Relaxed structures from a DFT study of these cases:
- a C dangling bond (backed by three Si) with Sb in place of the C near the interface of SiO2 on the polar faces of 4H-SiC
- a C dangling bond (backed by three Si) near the interface of SiO2 on the polar faces of 4H-SiC

They can include metastable forms and reference structures, such as a clean host or a free molecule. Learned potentials proposed many of the starting structures, and made any amorphous part.

A periodic cell (C90H7O63SbSi120, charge +1, net moment 1 μB), relaxed in r2SCAN:
281
Lattice="11.0972 0 0 -0.4268 11.089 0 -0.8096 0.6209 25.9901" pbc="T T T"
C 4.063 4.657 0.492
C 4.949 1.663 0.641
C 3.223 7.633 0.591
C 7.957 1.065 0.74
C 0.985 5.268 0.717
C 6.175 6.879 0.687
C 8.249 9.058 0.696
C 2.365 10.645 0.745
C 10.852 0.173 0.762
C 1.891 2.401 0.75
C 9.993 3.084 0.782
C 7.014 3.896 0.779
C 9.121 6.017 0.811
C 5.299 9.842 0.784
Si 3.633 2.921 1.226
Si 2.765 5.868 1.166
Si 5.735 5.148 1.29
Si 4.91 8.103 1.331
Si 2.041 8.913 1.327
Si 7.011 10.361 1.286
Si 1.473 0.697 1.388
Si 6.588 2.196 1.361
Si 0.596 3.564 1.391
Si 8.696 4.304 1.417
Si 7.848 7.334 1.358
Si 9.888 9.618 1.418
Si 4.059 11.097 1.37
Si 9.617 1.412 1.508
Si 10.8 6.45 1.474
C 2.749 5.861 3.113
C 6.592 2.167 3.243
C 3.62 2.916 3.156
C 5.726 5.13 3.19
C 7.875 7.336 3.233
C 4.881 8.088 3.211
C 1.904 8.826 3.201
C 7.033 10.331 3.196
C 4.039 11.058 3.243
C 1.471 0.689 3.259
C 9.599 1.407 3.336
C 0.614 3.622 3.261
C 8.726 4.365 3.278
C -0.232 6.583 3.295
C 10.002 9.537 3.261
Si 5.307 3.405 3.849
Si 2.341 4.141 3.822
Si 4.448 6.357 3.826
Si 1.499 7.087 3.837
Si 6.591 8.587 3.847
Si 6.169 0.449 3.878
Si 3.188 1.2 3.865
Si 0.209 1.91 3.933
Si 8.29 2.646 3.913
Si 10.435 4.843 3.911
Si 7.431 5.609 3.866
Si 9.572 7.817 3.896
Si 3.616 9.327 3.866
Si 0.627 10.05 3.879
Si 8.717 10.777 3.916
C 5.312 3.395 5.746
C 2.341 4.139 5.73
C 4.452 6.357 5.726
C 1.491 7.089 5.732
C 6.589 8.579 5.739
C 6.17 0.43 5.761
C 3.184 1.188 5.761
C 0.2 1.91 5.799
C 8.295 2.643 5.782
C 10.441 4.86 5.777
C 7.44 5.61 5.75
C 9.583 7.822 5.769
C 3.606 9.317 5.755
C 0.623 10.042 5.767
C 8.724 10.768 5.785
Si 1.483 0.681 6.412
Si 9.579 1.409 6.403
Si 6.582 2.151 6.394
Si 3.612 2.908 6.396
Si 0.641 3.641 6.394
Si 8.724 4.374 6.389
Si 5.727 5.124 6.372
Si 2.761 5.858 6.385
Si -0.216 6.592 6.379
Si 7.863 7.34 6.375
Si 4.883 8.079 6.379
Si 1.907 8.81 6.394
Si 10.012 9.544 6.408
Si 7.013 10.29 6.41
Si 4.035 11.04 6.4
C 5.726 5.124 8.25
C -0.212 6.594 8.249
C 7.863 7.345 8.244
C 1.479 0.681 8.296
C 9.577 1.402 8.268
C 6.58 2.139 8.269
C 3.612 2.898 8.289
C 0.644 3.64 8.265
C 8.73 4.369 8.257
C 2.758 5.854 8.279
C 4.886 8.076 8.269
C 1.907 8.808 8.279
C 10.012 9.547 8.286
C 7.015 10.291 8.294
C 4.034 11.032 8.291
Si 9.163 6.126 8.841
Si 7.873 0.929 8.931
Si 1.91 2.412 8.937
Si 10.039 3.118 8.866
Si 6.991 3.87 8.853
Si 4.032 4.621 8.929
Si 1.053 5.358 8.922
Si 6.164 6.843 8.901
Si 3.188 7.577 8.926
Si 0.198 8.312 8.913
Si 8.297 9.057 8.917
Si 5.308 9.795 8.934
Si 2.331 10.533 8.926
Si -0.664 11.277 8.922
Si 4.881 1.663 8.952
C 10.05 3.103 10.723
C 6.984 3.857 10.7
C 9.162 6.128 10.686
C 7.878 0.931 10.837
C 1.907 2.418 10.838
C 4.037 4.619 10.832
C 1.052 5.352 10.828
C 6.166 6.838 10.795
C 3.193 7.576 10.829
C 0.194 8.304 10.8
C 8.297 9.053 10.807
C 5.31 9.792 10.834
C 2.326 10.532 10.81
C -0.668 11.283 10.81
C 4.879 1.659 10.876
Si 8.732 4.363 11.122
Si 1.472 0.683 11.424
Si 5.77 5.101 11.407
Si -0.257 6.569 11.414
Si 7.882 7.307 11.406
Si 1.897 8.807 11.434
Si 10.014 9.551 11.414
Si 9.586 1.433 11.472
Si 6.605 2.171 11.469
Si 3.6 2.909 11.514
Si 0.603 3.63 11.472
Si 2.764 5.852 11.47
Si 4.902 8.068 11.479
Si 7.021 10.286 11.457
Si 4.021 11.005 11.492
C 8.738 4.344 12.845
C 1.477 0.682 13.279
C 5.815 5.085 13.286
C -0.285 6.539 13.314
C 7.901 7.276 13.3
C 1.879 8.801 13.306
C 10.016 9.563 13.282
C 7.022 10.282 13.342
C 9.584 1.456 13.449
C 6.619 2.18 13.4
C 0.564 3.631 13.422
C 2.783 5.864 13.374
C 4.919 8.059 13.419
C 4.019 10.984 13.41
C 3.583 2.925 13.473
Si 7.636 5.443 13.82
Si 8.355 2.884 13.904
Si 10.195 4.798 13.872
Si 4.553 6.303 13.942
Si 1.42 7.078 13.915
Si 9.597 7.82 13.868
Si 0.618 10.049 13.902
Si 6.168 0.427 13.976
Si 3.164 1.151 13.977
Si 0.226 1.879 14.009
Si 5.347 3.416 13.98
Si 6.662 8.53 13.983
Si 3.557 9.219 14.048
Si 8.729 10.78 13.954
Si 2.247 4.199 14.056
C 8.719 4.413 15.17
H 1.259 7.154 15.361
O 9.54 7.948 15.498
O 0.673 10.215 15.547
O 6.053 0.409 15.59
O 2.96 1.03 15.608
O 5.509 3.624 15.612
O 4.788 6.164 15.572
O 6.988 8.563 15.616
O 8.733 10.518 15.587
O 0.433 1.665 15.669
O 1.991 4.477 15.671
O 3.332 8.936 15.664
Si 1.533 0.548 16.236
Si 8.486 9.005 16.155
H 8.699 4.454 16.256
Si 5.182 4.912 16.54
H 10.404 1.738 17.093
Si 2.393 5.124 17.111
O 2.435 6.739 17.11
Si 3.084 8.231 17.121
Si 6.224 0.717 17.151
O 7.446 1.76 17.31
O 3.875 4.563 17.426
O 6.271 5.276 17.673
O 8.752 8.937 17.724
O 4.886 1.416 17.753
O 4.546 8.153 17.795
O 1.219 11.498 17.836
O 10.016 1.502 17.948
O 6.091 10.377 17.872
O 2.099 9.098 18.07
O 1.49 4.56 18.332
Si 8.605 2.119 18.378
O 8.714 3.739 18.528
Si 5.582 9.042 18.645
O 8.942 6.443 18.705
Si 1.474 10.312 18.936
Si 8.391 7.951 18.951
Si 4.551 2.188 19.139
O 6.78 8.045 19.074
O 2.981 2.553 19.246
Si 5.873 5.019 19.265
O 5.476 3.462 19.409
Si 8.691 5.041 19.493
Si 1.874 3.651 19.631
O 0.058 9.989 19.638
H 4.825 5.912 19.748
O 8.16 1.397 19.763
O 4.844 9.539 19.983
O 0.514 2.954 20.177
O 7.219 5.199 20.151
O 2.488 10.654 20.176
O 4.959 1.148 20.303
O 9.069 8.527 20.291
O 9.785 4.823 20.66
Si 4.042 10.748 20.663
Si -0.994 9.649 20.81
O 2.451 4.566 20.872
Si 8.668 1.111 21.26
Si -0.525 3.549 21.282
O 9.25 10.927 21.32
O 9.524 2.413 21.724
O 1.044 6.606 21.692
Si 1.655 5.167 22.149
O -0.185 8.99 22.065
O 7.347 0.879 22.195
O 4.487 10.65 22.225
O 0.409 4.152 22.49
Si 0.256 7.585 22.701
Si 5.597 11.518 23.033
O 10.011 6.794 23.222
O 2.533 5.433 23.488
O 5.228 1.596 23.785
O 1.329 7.827 23.916
O 8.809 4.469 24.057
O 2.657 1.646 24.348
O 9.76 2.126 24.322
O 4.228 3.744 24.261
O 5.061 6.061 24.285
O 4.033 8.324 24.257
O 6.741 8.283 24.284
O 2.322 10.146 24.312
O 8.646 10.529 24.307
O 6.095 10.671 24.314
O 0 11.393 24.318
Si 9.571 5.865 24.459
Si 3.694 5.197 24.59
Si 4.122 2.239 24.738
Si 2.509 8.596 24.709
Si 5.364 7.562 24.806
Si 7.291 9.745 24.82
Si 10.049 0.644 24.875
Si 1.51 11.399 24.883
Si 8.756 3.169 25.043
O 7.427 2.16 25.332
O -0.112 5.674 25.298
O 8.442 6.632 25.363
H 0.989 3.037 25.646
H 6.248 4.504 25.675
H 4.468 10.481 25.682
Sb -0.627 8.821 25.793

A periodic cell (C90H7O63SbSi120, charge +2), relaxed in HSE06:
281
Lattice="11.0972 0 0 -0.4268 11.089 0 -0.8096 0.6209 25.9901" pbc="T T T"
C 4.047 4.658 0.497
C 3.148 7.643 0.586
C 7.959 1.061 0.748
C 4.947 1.665 0.652
C 0.958 5.293 0.702
C 6.142 6.879 0.701
C 8.294 9.022 0.709
C 10.87 0.139 0.779
C 1.882 2.416 0.761
C 9.991 3.067 0.793
C 7.001 3.89 0.79
C 9.101 6.004 0.792
C 5.309 9.836 0.78
C 2.369 10.659 0.755
Si 3.629 2.924 1.242
Si 2.743 5.863 1.178
Si 5.717 5.141 1.305
Si 4.885 8.111 1.345
Si 7.02 10.363 1.301
Si 1.48 0.712 1.412
Si 6.582 2.192 1.384
Si 0.582 3.574 1.409
Si 8.683 4.292 1.425
Si 7.828 7.313 1.375
Si 2.03 8.962 1.367
Si 4.07 11.104 1.384
Si 9.611 1.405 1.532
Si 10.755 6.458 1.489
Si 9.868 9.643 1.497
C 2.736 5.863 3.113
C 3.614 2.917 3.162
C 5.715 5.128 3.197
C 7.864 7.33 3.239
C 4.863 8.09 3.213
C 1.887 8.833 3.214
C 7.032 10.326 3.2
C 4.036 11.057 3.249
C 1.467 0.692 3.272
C 6.587 2.165 3.256
C 0.606 3.626 3.269
C 8.719 4.364 3.28
C -0.244 6.589 3.298
C 10 9.533 3.298
C 9.597 1.403 3.35
Si 2.335 4.141 3.833
Si 4.437 6.355 3.835
Si 1.49 7.087 3.848
Si 6.165 0.449 3.892
Si 3.187 1.204 3.879
Si 0.206 1.914 3.949
Si 8.283 2.647 3.925
Si 5.3 3.405 3.864
Si 10.426 4.842 3.923
Si 7.419 5.603 3.878
Si 9.557 7.809 3.921
Si 6.58 8.584 3.856
Si 3.611 9.332 3.883
Si 0.625 10.06 3.91
Si 8.703 10.782 3.943
C 5.306 3.394 5.75
C 2.336 4.14 5.732
C 4.444 6.357 5.725
C 1.484 7.09 5.732
C 6.581 8.578 5.738
C 6.165 0.427 5.765
C 3.18 1.188 5.766
C 0.195 1.91 5.806
C 8.29 2.642 5.786
C 10.435 4.861 5.78
C 7.433 5.608 5.753
C 9.575 7.82 5.779
C 3.598 9.317 5.759
C 0.617 10.044 5.78
C 8.717 10.767 5.797
Si 1.479 0.684 6.426
Si 9.574 1.411 6.413
Si 6.577 2.15 6.401
Si 3.607 2.908 6.405
Si 0.637 3.642 6.401
Si 8.718 4.373 6.396
Si 5.719 5.123 6.377
Si 2.754 5.858 6.392
Si -0.221 6.591 6.387
Si 7.853 7.338 6.383
Si 4.876 8.077 6.386
Si 1.901 8.809 6.405
Si 10.006 9.543 6.422
Si 7.005 10.287 6.421
Si 4.03 11.04 6.41
C 5.72 5.124 8.247
C -0.215 6.593 8.248
C 7.856 7.344 8.243
C 1.475 0.681 8.299
C 9.573 1.401 8.268
C 6.575 2.136 8.268
C 3.608 2.897 8.289
C 0.641 3.639 8.264
C 8.726 4.368 8.256
C 2.753 5.854 8.278
C 4.881 8.075 8.267
C 1.903 8.806 8.28
C 10.008 9.546 8.289
C 7.01 10.289 8.295
C 4.03 11.031 8.291
Si 9.159 6.126 8.838
Si 7.869 0.928 8.935
Si 1.906 2.412 8.941
Si 10.037 3.116 8.866
Si 6.985 3.868 8.85
Si 4.028 4.619 8.93
Si 1.05 5.357 8.925
Si 6.158 6.841 8.903
Si 3.184 7.575 8.929
Si 0.195 8.31 8.916
Si 8.293 9.055 8.92
Si 5.303 9.793 8.938
Si 2.328 10.532 8.93
Si -0.667 11.277 8.926
Si 4.877 1.663 8.957
C 10.05 3.1 10.716
C 6.979 3.855 10.691
C 9.161 6.128 10.676
C 7.875 0.93 10.832
C 1.905 2.417 10.834
C 4.035 4.617 10.826
C 1.05 5.349 10.822
C 6.163 6.837 10.788
C 3.191 7.574 10.823
C 0.192 8.301 10.794
C 8.294 9.052 10.801
C 5.306 9.79 10.83
C 2.325 10.53 10.807
C -0.671 11.281 10.805
C 4.876 1.657 10.872
Si 8.729 4.361 11.103
Si 1.47 0.682 11.419
Si 5.768 5.099 11.399
Si -0.259 6.566 11.408
Si 7.88 7.304 11.399
Si 1.895 8.805 11.429
Si 10.012 9.549 11.407
Si 9.584 1.432 11.47
Si 6.603 2.17 11.464
Si 3.598 2.908 11.512
Si 0.601 3.628 11.47
Si 2.762 5.85 11.465
Si 4.899 8.066 11.476
Si 7.018 10.285 11.451
Si 4.019 11.004 11.491
C 8.738 4.34 12.822
C 1.476 0.68 13.268
C 5.817 5.083 13.272
C -0.286 6.533 13.3
C 7.9 7.27 13.285
C 1.878 8.798 13.296
C 10.016 9.56 13.268
C 7.02 10.281 13.331
C 9.582 1.455 13.437
C 6.619 2.179 13.387
C 0.562 3.629 13.412
C 2.783 5.862 13.362
C 4.919 8.056 13.409
C 4.018 10.981 13.405
C 3.581 2.925 13.463
Si 7.637 5.439 13.799
Si 8.354 2.884 13.883
Si 10.192 4.795 13.852
Si 4.555 6.299 13.93
Si 1.42 7.074 13.902
Si 9.596 7.815 13.85
Si 0.618 10.047 13.889
Si 8.728 10.775 13.939
Si 6.169 0.428 13.969
Si 3.162 1.149 13.967
Si 0.225 1.875 13.999
Si 5.348 3.416 13.966
Si 2.245 4.198 14.045
Si 6.665 8.527 13.967
Si 3.555 9.215 14.041
C 8.718 4.41 15.138
H 1.257 7.144 15.349
O 9.542 7.941 15.477
O 0.673 10.214 15.53
O 6.061 0.422 15.582
O 2.956 1.029 15.594
O 5.513 3.627 15.593
O 4.795 6.158 15.555
O 6.995 8.557 15.594
O 8.736 10.507 15.567
O 0.432 1.657 15.655
O 1.992 4.48 15.658
O 3.329 8.93 15.654
Si 8.49 8.996 16.131
Si 1.533 0.542 16.22
H 8.701 4.45 16.223
Si 5.185 4.909 16.523
Si 6.231 0.72 17.144
H 10.416 1.757 17.076
Si 2.4 5.127 17.093
O 2.438 6.74 17.09
Si 3.08 8.232 17.112
O 7.458 1.75 17.313
O 3.878 4.564 17.407
O 6.269 5.265 17.661
O 8.755 8.925 17.698
O 4.901 1.425 17.754
O 4.534 8.171 17.801
O 1.227 11.485 17.82
O 10.033 1.529 17.933
O 6.083 10.38 17.863
O 2.084 9.084 18.062
O 1.508 4.57 18.325
Si 8.619 2.127 18.365
O 8.715 3.746 18.516
Si 5.585 9.047 18.638
O 8.949 6.447 18.71
Si 8.392 7.954 18.93
Si 1.485 10.309 18.926
Si 4.558 2.192 19.137
O 6.784 8.049 19.055
O 2.989 2.555 19.245
Si 5.87 5.02 19.251
O 5.47 3.468 19.418
Si 8.686 5.042 19.482
Si 1.89 3.659 19.617
H 4.827 5.92 19.733
O 0.078 10.006 19.655
O 8.196 1.408 19.759
O 4.878 9.543 19.994
O 7.216 5.2 20.138
O 0.529 2.971 20.166
O 2.513 10.638 20.16
O 4.96 1.153 20.304
O 9.068 8.546 20.265
O 9.774 4.814 20.656
Si 4.061 10.748 20.655
Si -0.995 9.654 20.795
O 2.463 4.57 20.868
Si 8.693 1.121 21.251
Si -0.514 3.553 21.263
O 9.252 10.922 21.336
O 9.561 2.406 21.731
O 1.062 6.605 21.698
Si 1.667 5.158 22.14
O -0.207 8.97 22.059
O 7.37 0.908 22.195
O 4.518 10.66 22.223
O 0.414 4.159 22.478
Si 0.241 7.569 22.679
Si 5.628 11.528 23.022
O 10.007 6.776 23.228
O 2.529 5.425 23.494
O 5.245 1.567 23.824
O 1.284 7.832 23.934
O 8.798 4.449 24.087
O 9.704 2.073 24.335
O 4.234 3.737 24.271
O 5.049 6.054 24.302
O 4.006 8.309 24.275
O 6.719 8.266 24.316
O 2.313 10.146 24.318
O 6.184 10.687 24.297
O 0.011 11.401 24.335
O 2.668 1.648 24.363
O 8.748 10.397 24.388
Si 9.562 5.845 24.457
Si 3.686 5.184 24.591
Si 4.135 2.234 24.747
Si 2.485 8.597 24.702
Si 5.337 7.551 24.822
Si 7.308 9.707 24.832
Si 10.062 0.619 24.894
Si 1.521 11.407 24.89
Si 8.737 3.146 25.061
O -0.129 5.667 25.311
O 7.405 2.161 25.37
O 8.457 6.645 25.366
H 0.984 3.043 25.658
H 6.228 4.494 25.686
Sb -0.59 8.776 25.708
H 4.48 10.48 25.678

A periodic cell (C90H7O63SbSi120, charge +1, net moment 1 μB), relaxed in HSE06:
281
Lattice="11.0972 0 0 -0.4268 11.089 0 -0.8096 0.6209 25.9901" pbc="T T T"
C 4.057 4.653 0.501
C 3.209 7.63 0.604
C 7.96 1.067 0.748
C 4.95 1.661 0.652
C 0.979 5.265 0.73
C 6.167 6.877 0.702
C 8.251 9.054 0.706
C 10.852 0.169 0.781
C 1.89 2.396 0.766
C 9.995 3.08 0.802
C 7.011 3.893 0.792
C 9.118 6.015 0.814
C 5.301 9.84 0.793
C 2.364 10.643 0.763
Si 3.633 2.918 1.238
Si 2.757 5.862 1.18
Si 5.73 5.144 1.299
Si 4.904 8.101 1.341
Si 2.039 8.915 1.346
Si 7.014 10.363 1.297
Si 1.473 0.695 1.404
Si 6.588 2.193 1.375
Si 0.599 3.562 1.407
Si 8.695 4.303 1.427
Si 7.846 7.328 1.366
Si 9.883 9.621 1.436
Si 4.061 11.095 1.381
Si 9.617 1.409 1.525
Si 10.796 6.444 1.486
C 2.748 5.858 3.121
C 3.619 2.914 3.163
C 5.723 5.127 3.197
C 7.872 7.333 3.239
C 4.877 8.086 3.217
C 1.901 8.823 3.213
C 7.033 10.328 3.203
C 1.47 0.686 3.271
C 9.598 1.404 3.35
C 6.591 2.164 3.253
C 0.614 3.619 3.273
C 8.725 4.363 3.286
C -0.234 6.581 3.305
C 10.001 9.534 3.272
C 4.038 11.055 3.252
Si 2.341 4.138 3.829
Si 4.446 6.354 3.831
Si 1.497 7.084 3.844
Si 6.589 8.585 3.849
Si 6.169 0.446 3.884
Si 3.188 1.197 3.871
Si 0.209 1.908 3.942
Si 8.288 2.644 3.918
Si 5.305 3.403 3.855
Si 10.434 4.841 3.918
Si 7.428 5.606 3.87
Si 9.57 7.813 3.902
Si 3.615 9.325 3.873
Si 0.625 10.047 3.887
Si 8.715 10.774 3.924
C 5.31 3.392 5.748
C 2.341 4.136 5.733
C 4.45 6.354 5.726
C 1.49 7.086 5.734
C 6.587 8.577 5.738
C 6.168 0.427 5.763
C 3.183 1.185 5.763
C 0.199 1.906 5.804
C 8.293 2.64 5.785
C 10.44 4.857 5.78
C 7.438 5.607 5.751
C 9.582 7.818 5.771
C 3.604 9.315 5.758
C 0.621 10.039 5.771
C 8.722 10.764 5.788
Si 1.482 0.678 6.413
Si 9.577 1.406 6.402
Si 6.581 2.148 6.392
Si 3.611 2.905 6.396
Si 0.641 3.638 6.393
Si 8.722 4.371 6.387
Si 5.725 5.122 6.369
Si 2.76 5.855 6.385
Si -0.217 6.589 6.377
Si 7.86 7.338 6.372
Si 4.882 8.076 6.378
Si 1.906 8.807 6.394
Si 10.011 9.541 6.408
Si 7.011 10.287 6.41
Si 4.034 11.037 6.4
C 5.723 5.121 8.244
C -0.212 6.591 8.244
C 7.861 7.342 8.238
C 1.478 0.677 8.293
C 9.575 1.398 8.263
C 6.578 2.135 8.265
C 3.611 2.894 8.286
C 0.644 3.636 8.261
C 8.729 4.366 8.254
C 2.757 5.851 8.276
C 4.885 8.073 8.264
C 1.906 8.805 8.276
C 10.011 9.544 8.283
C 7.013 10.288 8.29
C 4.033 11.029 8.288
Si 6.988 3.866 8.843
Si 9.162 6.124 8.829
Si 7.872 0.926 8.925
Si 4.88 1.66 8.948
Si 1.909 2.409 8.931
Si 10.039 3.114 8.856
Si 4.031 4.617 8.922
Si 1.052 5.355 8.916
Si 6.162 6.84 8.894
Si 3.187 7.573 8.92
Si 0.198 8.309 8.906
Si 8.296 9.054 8.909
Si 5.306 9.792 8.928
Si 2.331 10.53 8.92
Si -0.665 11.274 8.915
C 10.052 3.098 10.71
C 6.981 3.853 10.686
C 9.162 6.126 10.671
C 7.877 0.928 10.827
C 1.907 2.415 10.829
C 4.036 4.615 10.822
C 1.051 5.347 10.817
C 6.164 6.836 10.783
C 3.192 7.572 10.818
C 0.193 8.3 10.789
C 8.295 9.05 10.796
C 5.308 9.789 10.825
C 2.326 10.528 10.801
C -0.67 11.279 10.799
C 4.878 1.655 10.868
Si 8.731 4.359 11.095
Si 1.471 0.68 11.41
Si 5.769 5.098 11.391
Si -0.258 6.565 11.399
Si 7.881 7.303 11.39
Si 1.896 8.803 11.42
Si 10.013 9.547 11.397
Si 7.02 10.283 11.443
Si 9.585 1.43 11.46
Si 6.604 2.169 11.456
Si 3.599 2.906 11.504
Si 0.602 3.626 11.46
Si 2.763 5.848 11.456
Si 4.9 8.064 11.467
Si 4.02 11.002 11.483
C 8.738 4.339 12.815
C 1.475 0.679 13.262
C 5.817 5.082 13.266
C -0.286 6.532 13.293
C 7.9 7.269 13.279
C 1.878 8.797 13.289
C 10.016 9.558 13.262
C 7.02 10.279 13.326
C 9.581 1.452 13.431
C 6.62 2.177 13.382
C 0.562 3.627 13.405
C 2.783 5.86 13.356
C 4.919 8.055 13.402
C 4.018 10.98 13.4
C 3.581 2.923 13.458
Si 10.192 4.793 13.844
Si 7.637 5.436 13.791
Si 9.595 7.814 13.843
Si 8.355 2.882 13.875
Si 4.554 6.298 13.922
Si 1.419 7.073 13.893
Si 0.618 10.046 13.88
Si 8.728 10.773 13.932
Si 6.169 0.427 13.962
Si 3.16 1.148 13.96
Si 0.224 1.874 13.991
Si 5.347 3.415 13.959
Si 2.244 4.197 14.038
Si 6.664 8.525 13.959
Si 3.555 9.213 14.033
C 8.719 4.407 15.131
H 1.258 7.146 15.34
O 4.791 6.159 15.549
O 9.541 7.938 15.471
O 0.67 10.211 15.521
O 6.063 0.422 15.576
O 2.951 1.026 15.588
O 0.427 1.656 15.648
O 5.511 3.628 15.587
O 6.993 8.554 15.587
O 3.328 8.93 15.647
O 8.735 10.503 15.561
O 1.987 4.479 15.651
Si 8.488 8.992 16.125
Si 1.527 0.54 16.212
H 8.701 4.448 16.216
Si 5.18 4.91 16.517
Si 6.22 0.724 17.139
H 10.401 1.755 17.075
Si 2.394 5.126 17.088
O 2.433 6.74 17.082
Si 3.075 8.232 17.105
O 7.449 1.75 17.315
O 3.873 4.564 17.398
O 4.887 1.437 17.732
O 6.262 5.268 17.655
O 8.749 8.918 17.693
O 4.528 8.17 17.795
O 1.215 11.482 17.811
O 10.02 1.527 17.932
O 6.066 10.384 17.86
O 2.077 9.085 18.051
O 1.5 4.573 18.317
Si 8.608 2.126 18.372
O 8.704 3.745 18.515
Si 5.573 9.05 18.638
O 8.935 6.444 18.709
Si 8.384 7.953 18.931
Si 1.47 10.305 18.919
Si 4.542 2.196 19.122
O 6.776 8.055 19.052
O 2.975 2.563 19.235
Si 5.861 5.021 19.246
O 5.458 3.47 19.405
Si 8.678 5.039 19.487
Si 1.876 3.667 19.619
O 0.064 9.995 19.642
H 4.817 5.922 19.724
O 8.183 1.409 19.763
O 4.858 9.542 19.988
O 7.204 5.199 20.134
O 2.498 10.643 20.147
O 0.515 2.976 20.16
O 4.95 1.15 20.275
O 9.062 8.542 20.263
Si 4.044 10.752 20.649
O 9.763 4.809 20.658
Si -0.998 9.647 20.801
O 2.451 4.58 20.862
Si 8.679 1.113 21.259
Si -0.522 3.55 21.273
O 9.246 10.92 21.319
O 9.549 2.401 21.727
O 1.047 6.607 21.704
Si 1.661 5.167 22.146
O -0.203 8.97 22.055
O 7.35 0.892 22.188
O 4.488 10.677 22.211
O 0.415 4.154 22.475
Si 0.249 7.58 22.708
Si 5.603 11.529 23.027
O 10.015 6.785 23.242
O 2.533 5.426 23.489
O 5.236 1.595 23.802
O 1.315 7.838 23.925
O 8.812 4.467 24.091
O 9.751 2.116 24.342
O 4.218 3.738 24.271
O 5.051 6.058 24.302
O 4.019 8.315 24.276
O 6.727 8.281 24.307
O 2.318 10.143 24.332
O 8.654 10.514 24.336
O 6.106 10.669 24.297
O -0.001 11.391 24.342
O 2.662 1.636 24.366
Si 9.573 5.864 24.483
Si 3.687 5.191 24.598
Si 4.124 2.234 24.749
Si 2.498 8.594 24.724
Si 5.351 7.559 24.823
Si 7.287 9.741 24.83
Si 10.047 0.638 24.896
Si 1.509 11.395 24.903
Si 8.758 3.163 25.068
O -0.118 5.679 25.325
O 7.432 2.157 25.364
O 8.451 6.641 25.381
H 0.989 3.028 25.663
H 6.244 4.499 25.688
H 4.476 10.48 25.691
Sb -0.625 8.814 25.803
